Computed values

## PtTa4Si (P4/mcc, No. 124)
r2SCAN results
states at the Fermi level: 0.87 per eV per atom